{"formula": "Ti2AgC", "sg": "P63/mmc", "xc": "r2SCAN meta-GGA", "remark": "metallic, and in good metals electrons carry most of the heat", "ratio of bulk modulus to shear modulus": 2.06, "compressional wave velocity [km s⁻¹]": 5.86, "transverse acoustic velocity [km s⁻¹]": 3.18, "average acoustic velocity [km s⁻¹]": 3.55, "ΘD [K]": 437, "minimal lattice thermal conductivity (k_min) [W/(m K)]": 1.2}
{"formula": "La7Bi", "sg": "Fm-3m", "xc": "r2SCAN meta-GGA", "shear modulus G [GPa]": 19.7, "tensile modulus [GPa]": 49.0, "lateral contraction ratio ν": 0.24, "ρ_calc [g/cm³]": 7.18, "bulk modulus B [GPa]": 32.0, "elastic anisotropy index Aᵁ": 0.33}
{"formula": "Fr2InCl4", "sg": "I4/mmm", "xc": "r2SCAN+rVV10", "enthalpy of formation [eV per atom]": -1.9}
{"formula": "orthorhombic ScIrZn", "sg": "Cmcm, No. 63", "xc": "r2SCAN meta-GGA", "electric field gradient (EFG) Vzz at scandium nuclei [×10²¹ V/m²]": 3.07, "Sc quadrupolar asymmetry parameter ηQ": 0.05, "absolute value of the nuclear quadrupole coupling constant of scandium [MHz]": 16.3, "highest-frequency Sc NQR line [MHz]": 3.50, "electric field gradient (EFG) Vzz at zinc nuclei [×10²¹ V/m²]": 9.98, "Zn quadrupolar asymmetry parameter ηQ": 0.19}